HSEsol gives Li substituting for Ag in AgAu2InSb2 (P-4m2) (1 in 4) a DOS within ~0.4 eV of E_F of 0.288 states/eV per atom.